Calculated properties

[r²SCAN+rVV10 on rescaled r²SCAN geometries] AlRh [Pm-3m], interstitial Br, 1 bar Br2 atmosphere, in the absence of compound formation (remark: not checked against measurements; the small cell strains the interstitial, raising its energy): log10 of the bromine solubility (atoms per host atom) at 100 °C = -132.2, log10 of the bromine solubility (atoms per host atom) at 400 °C = -75.2, log10 of the bromine solubility (atoms per host atom) at 800 °C = -48.7
[RPBE on rescaled r²SCAN geometries] NiSi [Pnma], interstitial Br, Br takes a site of Si and pushes that atom out, under 1 bar each of HBr and H2, if no compound forms (remark: not checked against measurements; the small cell strains the interstitial, raising its energy): log10 of the bromine solubility (atoms per host atom) at 100 °C = -83.2, log10 of the bromine solubility (atoms per host atom) at 400 °C = -48.5, log10 of the bromine solubility (atoms per host atom) at 800 °C = -32.3
[RPBE on rescaled r²SCAN geometries] AlOs [Pm-3m], interstitial Br, 1 bar Br2 atmosphere, in the absence of compound formation (remark: not checked against measurements; the small cell strains the interstitial, raising its energy): log10 of the bromine solubility (atoms per host atom) at 100 °C = -116.3, log10 of the bromine solubility (atoms per host atom) at 400 °C = -66.7, log10 of the bromine solubility (atoms per host atom) at 800 °C = -43.7
[r²SCAN+rVV10 on rescaled r²SCAN geometries] RuSi [Pm-3m], interstitial Br, 1 bar Br2 atmosphere, in the absence of compound formation (remark: not checked against measurements; the small cell strains the interstitial, raising its energy): log10 of the bromine solubility (atoms per host atom) at 100 °C = -151.6, log10 of the bromine solubility (atoms per host atom) at 400 °C = -86.0, log10 of the bromine solubility (atoms per host atom) at 800 °C = -55.3